{"compound": "La2ScTe2S2", "space_group": "I4/mmm", "system": "(100) surface, 4.8 Å film", "method": "DFT-HSE06", "remark": "doubtful: it includes the strain energy of another functional's geometry", "surface energy σ [J/m^2]": 0.40}
{"compound": "Sb2SSeTe", "system": "sheet", "method": "DFT-r2SCAN", "CBM depth below vacuum [eV]": 4.53}